A neutral Nb vacancy in VTa2NbC4 in I-4m2 (32-atom cell) was studied in DFT-HSE06, where its density of electronic states g(E) within roughly 0.4 eV on either side of the Fermi level equals 0.267 states/eV per atom.

Within DFT-PBEsol, a neutral sulfur-site vacancy (v_S) in V₄AuC₂S in P6̄m2, No. 187 (32 atoms/cell) is found to have a density of electronic states g(E) within roughly 0.4 eV on either side of the Fermi level of 0.662 states/eV per atom.

Within BEEF-vdW, the (100) W₂RuPt surface in I4/mmm, No. 139 (3.9-Å-thick slab) is found to have a work function Φ of 4.72 eV.

Within DFT-r2SCAN, bismuth at the tin position (BiSn) in AgSn₂Sb in R3̄m, No. 166 (1 out of 14) is found to have a substitution energy of 0.01 eV.

TiNb₂C in P6₃/mmc, No. 194 was studied in HISS, where its calculated bandgap equals 0.00 eV.

Nitrogen at the oxygen position (NO) (site 3 of 3) in monoclinic double perovskite MgLa₂HfO₆ (4.17% N-doped) was studied in DFT-HSE06, where its calculated largest energy gap near the Fermi level equals 3.063 eV, its calculated occupied-unoccupied gap equals 2.316 eV, its total spin magnetic moment of the cell equals 1 Bohr magnetons and its maximum local spin moment equals 0.703 Bohr magnetons.

Within rMS-RPBEl, gold at the titanium position (AuTi) (site 1 of 2) in La₄Ti₃O₁₂ in R3̄, No. 148 (1 out of 6) (remark: doubtful: it includes the strain energy of another functional's geometry) is found to have a substitution energy of 10.57 eV.

Within DFT-r2SCAN, the (100) SrCa₂Pd₂ surface in P4/mbm, No. 127 (3.9-Å-thick slab) is found to have a mean nearest-neighbour distance of 2.756 Å, a film thickness (nucleus to nucleus) of 3.360 Å and a shortest interatomic distance of 2.561 Å.

A neutral antimony-site vacancy (VSb) (site 2 of 3) in Y₂ZnSb₄ in P4̄m2, No. 115 (28 atoms/cell) was studied in DFT-r2SCAN, where its average nearest-neighbor outward relaxation at the defect site equals -0.047 Å and its largest atomic shift in the host crystal equals 0.135 Å.

the (101̄0) Rb₂NaIrBr₆ surface in P3̄m1, No. 164 (6.4-Å-thick slab) was studied in vdW-DF (remark: doubtful: it includes the strain energy of another functional's geometry), where its specific surface energy equals 0.20 J/m2.

Within DFT-r2SCAN, ZnSn₄ in Ccce, No. 68 is found to have a formation energy from the elements of 0.18 eV per atom.

the (101) Cu₂O surface in P4₃2₁2, No. 96 (10.5-Å-thick slab) was studied in DFT-HSE06 (remark: doubtful: the cells may differ in a second way, such as a distortion that only some of them made, so their differences needn't come from the stated change), where its ionization potential equals 5.66 eV. As measured, Cu2O (Pn-3m) has an ionisation energy of 5.15 eV (photoemission threshold).

Zirconium at the yttrium position (ZrY) (site 2 of 3) in Y₅Ge₂O₁₂ in C2/m, No. 12 (1 out of 10) was studied in DFT-HSE06 (remark: doubtful: the average over energy may be far from the value at the Fermi level itself, and can even change the other way), where its density of electronic states g(E) within roughly 0.4 eV on either side of the Fermi level equals 0.495 states/eV per atom.

Within PET-OMAD-S (machine-learned potential), Zr₂NbIn in P4/mmm, No. 123 is found to have a formation energy from the elements of -0.21 eV per atom.

Within v2-sregTM, PdNF in P1̄, No. 2 is found to have a density of electronic states g(E) within roughly 0.4 eV on either side of the Fermi level of 0.280 states/eV per atom.

Within DFT (LDA), a neutral aluminum-site vacancy (VAl) (site 5 of 5) in Ga₂Al₅P₄As₃ in P1, No. 1 (supercell size: 28 atoms, reference: pure elements) (remark: doubtful: it includes the strain energy of another functional's geometry) is found to have a formation enthalpy of 5.09 eV.

A neutral rhodium-site vacancy (VRh) in LaRhAl₄Si₂ in P4/mmm, No. 123 (supercell size: 32 atoms, reference: pure elements) was studied in DFT-PBEsol, where its formation enthalpy equals 4.21 eV.

Within DFT-HSE06, tin at the magnesium position (SnMg) in ilmenite-type MgGeO₃ in R3̄, No. 148 (1 out of 8) is found to have a substitution energy of 6.41 eV.

Within DFT-PBEsol, Na substituting for Li (site 2 of 2) in Li6CoO4 in P42/nmc (1 in 24) (remark: doubtful) is found to have a calculated largest energy gap near the Fermi level of 0.503 eV.

Within HISS, the (101) BaMn₂Ge₂ surface in I4/mmm, No. 139 (3.8-Å-thick slab) (remark: doubtful: it includes the strain energy of another functional's geometry) is found to have a specific surface energy of 0.78 J/m2.

the (001) CoPd₂ surface in C2/m, No. 12 (11.9-Å-thick slab) was studied in HISS (remark: doubtful: it includes the strain energy of another functional's geometry), where its specific surface energy equals 1.02 J/m2.

the (100) BaAgGaGe₂ surface in I4̄m2, No. 119 (4.6-Å-thick slab) was studied in DFT-r2SCAN, where its density of electronic states g(E) within roughly 0.2 eV on either side of the Fermi level equals 0.521 states/eV per atom.

Within r²SCAN+D3(BJ), iodine at the sulfur position (IS) in W₃MoS₂Se₆ in P6̄m2, No. 187 (1 out of 6) is found to have a lattice parameter along the a axis of 3.274 Å, a c lattice constant of 26.13 Å, an average distance from the dopant site to its 3 nearest neighbors of 2.814 Å and a change in cell volume per atom of 1.868 %.

the (101) Ta₄FeZn surface in P4/mcc, No. 124 (3.9-Å-thick slab) was studied in DFT-r2SCAN, where its specific surface energy equals 2.65 J/m2.